Calculated properties

crystal & symmetry & system & method & remark & result & lab value \\
\hline
reaction cyclo[CH(SiH2)CHCHCHCH]* → cyclo[CH(SiH)CHCHCHCH]* + H* on Si-terminated hexagonal MoSi2(10-11) & - & - & harmonic transition-state theory on rev-vdW-DF2 & this method missed its lab check on barriers & log10 of the forward rate constant in s⁻¹ at 200 °C 13.0; log10 of the forward rate constant in s⁻¹ at 300 °C 13.1; log10 of the forward rate constant in s⁻¹ at 400 °C 13.1; 300 °C reverse rate constant per site at unit coverages, log10(k/s⁻¹) 8.6 & - \\
amorphous form of InGaZnO$_{4}$ & - & Zn atom (bonded to 4 O at 1.91 to 2.05 Å), defect-free, quenched sample 8 & r2SCAN with semicore states & such values missed their lab check; a learned potential made the glass & zinc-67 quadrupolar coupling C_Q 21.8 MHz & - \\
Si3N4 on the polar faces of Al0.25Ga0.75N & - & Si atom (bonded to 1 H at 1.48 Å and 3 N at 1.75 to 1.81 Å; 1.0 Å into the amorphous Si3N4 from the interface at the N face (000-1) of Al0.25Ga0.75N) in a stack & PBEsol ΔSCF on HSE06 geometries & atoms' shifts narrowly missed their lab check; one small model of the interface; the frozen core made Si's shifts 12% too large in test molecules & silicon 2p binding energy minus its average over the interior of the amorphous Si$_{3}$N$_{4}$ layer -0.15 eV; initial-state Si 2p CLS (vs. a-Si$_{3}$N$_{4}$ interior average) -0.11 eV; final-state (relaxation) component of the Si 2p chemical shift referenced to the mean peak position inside the amorphous Si$_{3}$N$_{4}$ -0.04 eV & - \\
gaseous AsH(NMe2)⁻ & - & anion of: (dimethylamido)hydridoarsenic & ωB97M-V//ωB97X-D3(BJ) & - & multiplicity of the electronic ground state 1 & - \\
purple plague (Al$_{2}$Au) & Fm$\bar{3}$m, #225 & - & GGA-PBEsol & - & unit cell dimension a 6.003 Å & a = 6 Å (fluorite, 298 K) \\
a single C adatom on bare TaC(100) & - & - & rev-vdW-DF2 & the same calculation in r2SCAN+rVV10 missed its lab check on barriers & adatom migration barrier for hopping in the most favorable direction 0.825 eV & - \\
asymmetric ($\bar{5}$ $\bar{3}$ 4)/($\bar{3}$ 2 1) boundary between θ-CuAl$_{2}$ grains misoriented by 31° with carbon in interstitial boundary sites & - & site ranked 31 of 95 from the most stable by a learned potential, 0.91 solute atoms per nm² & r²SCAN & - & min. C-Al interatomic distance, d$_{min}$ 2.01 Å; V$_{Vor}$ of solute C 10.3 Å3 & - \\
eta-Ni$_{3}$Ti & P6$_{3}$/mmc, #194 & r2SCAN structure & LAK & - & G/A (ballistic) across (0001) 0.167 ×10¹⁵ S/m²; G/A (ballistic) across (10$\bar{1}$0) 0.111 ×10¹⁵ S/m²; G/A (ballistic) across (11$\bar{2}$0) 0.112 ×10¹⁵ S/m²; G/A (ballistic) across (10$\bar{1}$1) 0.126 ×10¹⁵ S/m² & - \\
monoclinic HfO$_{2}$ & - & Zr$_{\mathrm{Hf}}$–Si$_{\mathrm{Hf}}$ center, charge 0, C1 symmetry, local vibrational mode: the highest of 2, mainly a stretch of O-Si & r²SCAN & its lab check passed, but had no case like this; the structure may be metastable in r2SCAN & harmonic frequency ω 943 1/cm; harmonic vibrational frequency with silicon-30 substituted for the defect's silicon-28 atom 937 1/cm; harmonic wavenumber after ¹⁶O → ¹⁸O isotopic substitution of one oxygen atom 1.64 Å from the defect's silicon 904 1/cm & - \\
cubic zinc-blende Ga$_{0.75}$Sc$_{0.25}$N with 4.17% of the cations substituted by B & - & stress-free, one quasi-random Ga34Sc12B2N48 cell & r2SCAN+rVV10 & - & ECN of Ga 4.0; mean bond distance of Ga to its bonded neighbours 1.956 Å; ECN of Sc 4.0; mean bond distance of Sc to its bonded neighbours 2.066 Å; ECN of B 3.9; mean bond distance of B to its bonded neighbours 1.651 Å & - \\
the gas-phase reaction Nb(OtBu)5 → Nb(OH)(OtBu)4 + Me2C=CH2 & - & - & transition-state theory on r2SCAN-D4//ωB97M-V & not checked against measurements & log10 of the high-pressure-limit rate constant in s⁻¹ at 200 °C -6.8; log10 of the high-pressure-limit rate constant in s⁻¹ at 300 °C -3.2; log10 of the high-pressure-limit rate constant in s⁻¹ at 400 °C -0.6 & - \\
amorphous In-Ga-Zn-O (In:Ga:Zn = 1:1:4) & - & Zn atom (bonded to 3 O; 3.78 Å from the defect) at an O vacancy (charge +2; the missing O was bonded to 1 In, 1 Ga and 1 Zn; nearest metals In at 2.2 Å, Zn at 2.3 Å, Ga at 2.8 Å, Zn at 3.1 Å and Zn at 3.4 Å) & r²SCAN & not checked against measurements; a learned potential made the glass; without the cell's charged background, about 0.2 eV higher per unit of positive charge; with the core hole its sign may differ & initial-state Zn 1s core-level binding energy shift relative to the Zn average in the defect-free film 0.82 eV; ΔE$_{B}$(Zn 1s, initial state) with respect to the same site in the defect-free cell -0.03 eV & - \\
W/o-Hf$_{0.5}$Zr$_{0.5}$O$_{2}$/W stack in short circuit ((001)-oriented Pca2_1 film, (110)-oriented metal) & - & 8 cation planes thick, ordered alloy, bcc W strained to fit the film, abrupt single-domain model, polarization counted from cubic fluorite, with 1/6 O removed for each outermost cation at its top interface, polarized away from the top interface & TASK on r2SCAN+rVV10 geometries & not checked against measurements & E$_{z}$ in the film (+z along the out-of-plane polarization) 2.2 MV/cm & - \\
CH$_{3}$CH(CH$_{3}$)NCHCNC(CH$_{3}$)CH$_{3}$ on the Si-terminated (111) surface of NiSi$_{2}$ & - & - & r2SCAN+rVV10//rev-vdW-DF2 & the same calculation in rev-vdW-DF2 missed its lab check & formation energy E$_{f}$ with respect to gaseous CH$_{4}$, NH$_{3}$ and H$_{2}$ 7.95 eV & - \\
interstitial H in non-crystalline Ga-Zn oxide of metal ratio Ga:Zn = 5:1 & - & 174-atom sample no. 5 & r2SCAN + transition-state theory & a learned potential made the glass; the activation energy is too high, to judge by measurements & log10 of the defect diffusion coefficient in cm²/s for charge state +1 at 100 °C -17.4; log10 of the defect diffusion coefficient in cm²/s for charge state +1 at 200 °C -14.2; log10 of the defect diffusion coefficient in cm²/s for charge state +1 at 300 °C -12.1; log10 of the defect diffusion coefficient in cm²/s for charge state +1 at 400 °C -10.6 & - \\
Nb + Cs system (two neutral atoms in free space) & - & lowest electronic state found, relative to the separate atoms & scalar-relativistic Hartree-Fock & not checked against measurements & pair potential V(r) at r = 0.35 Å 8607.3 eV; pair potential V(r) at r = 0.4 Å 5927.7 eV; pair potential V(r) at r = 0.45 Å 4271.3 eV; pair potential V(r) at r = 0.5 Å 3182.3 eV; pair potential V(r) at r = 0.6 Å 1837.5 eV; pair potential V(r) at r = 0.7 Å 1075.2 eV & - \\
amorphous SiO$_{2}$ slab bearing 4.1 OH per square nanometer of surface & - & band of the O-H stretch of hydrogen-bonded OH bonded to Hf and Si (one mode per cell) at the reacting site after the step O-H* + HfCl4 → O-HfCl3* + HCl, 1.5 nm² cell & r2SCAN+rVV10 & one small patch, and a learned potential made the glass; the product may have lower forms & mean length of the bonds involved in the stretch 0.980 Å; longitudinal Cartesian force constant between the bonded atoms 40.9 eV/Å²; H···O hydrogen-bond length 1.99 Å & - \\
interstitial H in amorphous In-Ga-Zn oxide (In:Ga:Zn = 5:1:6) & - & - & DD-PBE0 & a learned potential made the glass; leaves out levels buried in the valence band & standard deviation over sites of the occupied Kohn-Sham level of H, charge -1 0.14 eV & - \\
amorphous In-Ga-Zn-O (In:Ga:Zn = 3:1:2) & - & In atom (bonded to 5 O; to 6 O without the defect; 3.60 Å from the defect) at an O vacancy holding one H (charge -1; as H on metal; the missing O was bonded to 1 In, 1 Ga and 2 Zn; nearest metals Zn at 1.9 Å, Ga at 1.9 Å, Zn at 2.4 Å, In at 3.2 Å and Ga at 3.4 Å) & LAK on r2SCAN geometries & such values missed their lab check, which had only other elements; a learned potential made the glass; it may ionize in a larger cell; metals trap two of the electrons, and in HSE06 such forms are almost never as stable as charge +1 & ¹¹⁵In C_Q 301 MHz & - \\
tetragonal B$_{2}$Ir$_{5}$Mg$_{2}$Ti & P4/mbm, #127 & r2SCAN structure & LAK + Boltzmann transport with a constant mean free path & not checked against measurements & three-axis average of the transverse orbital MR at a field-mean free path product of 100 T nm 2.8 %; three-axis average of the transverse orbital MR at a field-mean free path product of 1000 T nm 61 %; longitudinal orbital MR ratio [ρ(B) − ρ(0)]/ρ(0) at Bℓ = 100 T nm, three-axis mean 1.2 %; longitudinal orbital MR ratio [ρ(B) − ρ(0)]/ρ(0) at Bℓ = 1000 T nm, three-axis mean 21 % & - \\
Mg_Mo in free-standing monolayer 2H-MoS$_{2}$ & - & - & r2SCAN+rVV10 & such values missed their lab check & (-/2-) double acceptor level above the valence band 1.95 eV; (-/2-) double acceptor level below the conduction band -0.18 eV; defect level ε(-1/-2) with respect to the vacuum level -4.21 eV & - \\
cubic MgO & Fm$\bar{3}$m, #225 & point defect Pt$_{\mathrm{i}}$ & r²SCAN & the spin is unsure; a lower state may be missing & number of unpaired spins in charge state +2 0.0; number of unpaired spins in charge state +1 1; number of unpaired spins in charge state 0 0.0; m$_{loc}$(Pt), q = +1, PAW-sphere projection 0.54 Bohr magnetons & - \\
bare Si(100), with buckled dimers (p(2×2)) versus amorphous Al2O3 with 7.2 OH per nm² & - & initial uptake of Si2H6 with no inhibitor, precursor at 10 Pa & transition-state theory on rev-vdW-DF2//r2SCAN+rVV10 (no better than guessing on published processes) & this method missed its lab check on sticking probabilities; first steps on ideal surfaces, not a film's selectivity; one patch of a glass that a learned potential made; the limits are for a further step that takes 1 s or no time; the slab has a lower form; this approach missed its lab check on selectivity & log10(uptake rate on bare Si / uptake rate on Al$_{2}$O$_{3}$) at 500 °C (lower bound) 3.7; log10(uptake rate on bare Si / uptake rate on Al$_{2}$O$_{3}$) at 600 °C (lower bound) 3.5; upper bound on log10 of the ratio of the uptake rate on bare Si to that on Al$_{2}$O$_{3}$ at 500 °C 5.7; upper bound on log10 of the ratio of the uptake rate on bare Si to that on Al$_{2}$O$_{3}$ at 600 °C 5.1 & - \\
the aqueous cleavage of the Si-Si bond of Si(AsH2)(SiH3)(OH)-SiH3 (a cluster model of silicon with arsenic) by HF2⁻ & - & 3 further explicit waters, etchant at 1 mol/L, associative path & LC-ωPBE-D3(BJ)/SMD//B3LYP-D4 & this method missed its lab check & G(reactant complex) − G(separated reactants) at 25 °C 22.7 kJ/mol; ΔG‡(TS1) vs. separated reactants (Si–F formation, 25 °C) 55.9 kJ/mol; free energy of intermediate 1 (adduct) at 25 °C with respect to the separated reactants 38.6 kJ/mol; ΔG(separated reactants → TS2) for Si–Si bond cleavage at 25 °C 93.2 kJ/mol; relative Gibbs energy ΔG of INT2 (bond cleaved, incoming group bound to the central atom, 25 °C, separated reactants as zero) 80.4 kJ/mol; relative Gibbs energy of the post-reaction complex (25 °C, separated reactants as zero) -77.4 kJ/mol & - \\